DFT results

Formula  Space group  System  measured  Functional  Remark  Result
åkermanite (MgCa2Si2O7)  -  -  refractive index 1.633 (akermanite, single crystal, at 589 nm, single listed index), size of the birefringence 0.008 (åkermanite)  PBE+D3  of the electrons alone, at long wavelengths  refractive index 1.71; birefringence 0.0111
V4AlS8  F-43m  -  -  revPBE  -  net moment 0.38 μB/atom
CsCl-type RhY  -  -  formation enthalpy -152 kJ/mol (298 K, high temperature calorimetry)  hybrid DFT (HSE06)  -  energy of formation -1.00 eV/atom
c-Si  -  -  zone-centre LO phonon 15.69 THz (diamond)  r2SCAN+D4  -  highest phonon at Γ with LO-TO splitting 523 cm⁻¹
Eu3Fe5O12  Ia-3d  -  saturation moment per atom 0.139 μB (garnet, 0 K)  HSEsol  -  net moment 0.65 μB/atom
Tl4CdI6  P4/mnc  on the r2SCAN+rVV10 structure  band gap 2.8 eV  CAM-B3LYP  -  calculated least direct gap 5.11 eV
AlB2-type VB2  -  -  -  HSE06+D3  -  net moment 0.02 μB/atom
γ-CuBr  -  -  bulk modulus 39 GPa (zincblende)  r2SCAN+D3  -  bulk modulus 53 GPa